Simulation summary

[DD-PBE0 on HSE06 geometries] wurtzite gallium mononitride [P6₃mc, hexagonal], native nitrogen interstitial (Nᵢ), charge 0, spin 1/2, about Cs symmetry, nucleus: Ga with 4 N at 1.97 to 2.07 Å, 3.41 Å from the atom with the most spin (remark: the isotropic part lacks core polarization): gallium-69 contact hyperfine constant = -13.8 MHz, Ga-69 dipolar hyperfine constant A_dip (A∥ = A_iso + 2A_dip) = 0.06 MHz
[DD-PBE0 on HSE06 geometries] indium gallium zinc oxide (InGaZnO₄) [P2/m, monoclinic], oxygen-hafnium pair (Oᵢ–Hf_In), Ga and Zn ordered in rows, charge +2, spin 1/2, on the In site with 6 O at a mean 2.19 Å, about Cs symmetry, nucleus: Ga with 5 O at 1.86 to 2.22 Å, 2.22 Å from the atom with the most spin (remark: the isotropic part lacks core polarization): gallium-69 contact hyperfine constant = 1.23 MHz, Ga-69 dipolar hyperfine constant A_dip (A∥ = A_iso + 2A_dip) = 0.49 MHz
[PBEsol on HSE06 geometries] beta-gallia [C2/m, monoclinic], manganese substituting for gallium (Mn_Ga), charge 0, spin 2, on the Ga site with 6 O at a mean 2.00 Å, about C1 symmetry, nucleus: Ga with 6 O at 1.90 to 2.13 Å, 3.06 Å from the atom with the most spin (remark: the isotropic part lacks core polarization): gallium-69 contact hyperfine constant = 15.6 MHz, Ga-69 dipolar hyperfine constant A_dip (A∥ = A_iso + 2A_dip) = 0.69 MHz
[DFT-HSE06] cubic gallium monoarsenide, vacancy-nitrogen pair (V_As–N_As), charge 0, spin 1/2, about C1 symmetry, nucleus: Ga with 4 As at 2.45 to 2.46 Å, 4.08 Å from the atom with the most spin (remark: this charge is never the stable one; the isotropic part lacks core polarization): gallium-69 contact hyperfine constant = 76.6 MHz, Ga-69 dipolar hyperfine constant A_dip (A∥ = A_iso + 2A_dip) = 4.94 MHz
[DFT-HSE06] zinc-blende GaP [F-43m], vacancy of Ga next to a vacancy of P, charge +2, spin 1, about Cs symmetry, nucleus: Ga with 4 P at 2.35 to 2.37 Å, 2.35 Å from the atom with the most spin (remark: the isotropic part lacks core polarization): gallium-69 contact hyperfine constant = -25.7 MHz, Ga-69 dipolar hyperfine constant A_dip (A∥ = A_iso + 2A_dip) = 1.04 MHz